First-principles data

amorphous Si–Ge–O (23.7 at.% Si, 9.7 at.% Ge and 66.7 at.% O) by r2SCAN+rVV10 (remark: a learned potential made the glass) => density 2.664 g/cm³, Young's modulus 61.1 GPa, mean coordination of the cations 4.01, mean bond length 1.659 Å, formation energy -2.60 eV/atom
amorphous Al–Lu–Zr–O–N (22.2 at.% Al, 17.9 at.% Lu, 3.5 at.% Zr, 35 at.% O and 21.4 at.% N) by r2SCAN+rVV10 (remark: a learned potential made the glass) => density 6.397 g/cm³, Young's modulus 142 GPa, mean coordination of the cations 4.91, mean bond length 2.073 Å, formation energy -2.68 eV/atom
amorphous Sn57Zr24In11Ga8 oxide by r2SCAN+rVV10 (remark: a learned potential made the glass) => density 6.281 g/cm³, Young's modulus 123 GPa, mean coordination of the cations 5.97, mean bond length 2.089 Å, formation energy -2.22 eV/atom
FeTaSi glass (atomic ratio Fe:Ta:Si = 67:19:14) by r2SCAN (remark: a learned potential made the glass) => density 9.703 g/cm³, mean coordination 12.6, mean bond length 2.648 Å, formation energy -0.0257 eV/atom
amorphous Al40Ti38Hf22 oxide by r2SCAN+rVV10 (remark: a learned potential made the glass) => density 5.068 g/cm³, Young's modulus 140 GPa, mean coordination of the cations 5.39, mean bond length 1.944 Å, formation energy -3.36 eV/atom
amorphous In–Ge–O (37.6 at.% In, 2 at.% Ge and 60.4 at.% O) by r2SCAN+rVV10 (remark: a learned potential made the glass) => density 6.784 g/cm³, Young's modulus 108 GPa, mean coordination of the cations 5.57, mean bond length 2.146 Å, formation energy -1.77 eV/atom
amorphous In45Sn32Ga23 oxide by r2SCAN+rVV10 (remark: a learned potential made the glass) => density 6.448 g/cm³, Young's modulus 120 GPa, mean coordination of the cations 5.55, mean bond length 2.081 Å, formation energy -1.82 eV/atom
amorphous Si–Mg–O–N (26.3 at.% Si, 14.8 at.% Mg, 41.8 at.% O and 17.1 at.% N) by r2SCAN+rVV10 (remark: a learned potential made the glass) => density 2.817 g/cm³, Young's modulus 127 GPa, mean coordination of the cations 4.24, mean bond length 1.824 Å, formation energy -2.39 eV/atom
CoMoP glass (atomic ratio Co:Mo:P = 69:7:24) by r2SCAN (remark: a learned potential made the glass) => density 8.110 g/cm³, mean coordination 11.8, mean bond length 2.499 Å, formation energy -0.145 eV/atom
amorphous Si54Li30Al16 oxide by r2SCAN+rVV10 (remark: a learned potential made the glass) => density 2.393 g/cm³, Young's modulus 72.6 GPa, mean coordination of the cations 3.92, mean bond length 1.754 Å, formation energy -2.92 eV/atom
amorphous Mg50Si50 oxynitride with 21% N by a learned potential => density 2.766 g/cm³, number density 82.96 atoms/nm³, mean coordination of the cations 4.397
amorphous Si–Al–O–N (38.5 at.% Si, 3.3 at.% Al, 10.5 at.% O and 47.7 at.% N) by r2SCAN+rVV10 (remark: a learned potential made the glass) => density 2.965 g/cm³, Young's modulus 223 GPa, mean coordination of the cations 4.04, mean bond length 1.739 Å, formation energy -1.37 eV/atom
amorphous Sn–Mg–Ga–O (20.5 at.% Sn, 9.8 at.% Mg, 7.6 at.% Ga and 62.1 at.% O) by r2SCAN+rVV10 (remark: a learned potential made the glass) => density 5.683 g/cm³, Young's modulus 121 GPa, mean coordination of the cations 5.40, mean bond length 2.029 Å, formation energy -2.04 eV/atom
amorphous Si–Al–Y–O–N (26.5 at.% Si, 6.8 at.% Al, 6.8 at.% Y, 32.9 at.% O and 27 at.% N) by r2SCAN+rVV10 (remark: a learned potential made the glass) => density 3.355 g/cm³, Young's modulus 146 GPa, mean coordination of the cations 4.46, mean bond length 1.878 Å, formation energy -2.25 eV/atom
amorphous Si–Ti–B–P–O (24 at.% Si, 4 at.% Ti, 2.7 at.% B, 2.7 at.% P and 66.7 at.% O) by r2SCAN+rVV10 (remark: a learned potential made the glass) => density 2.331 g/cm³, Young's modulus 57.8 GPa, mean coordination of the cations 3.99, mean bond length 1.628 Å, formation energy -2.89 eV/atom
amorphous Hf–Sc–O (20.8 at.% Hf, 15.1 at.% Sc and 64.2 at.% O) by r2SCAN+rVV10 (remark: a learned potential made the glass) => density 7.382 g/cm³, Young's modulus 142 GPa, mean coordination of the cations 6.26, mean bond length 2.111 Å, formation energy -3.76 eV/atom